At the r²SCAN level, MnPd₃Au₂Ni₆ (space group Pmm2) (remark: doubtful: it includes the strain energy of another functional's geometry) shows an energy of mixing from MnPd5Ni6 and MnAu5Ni6 in the Pmm2 structure of -6.322 meV/atom.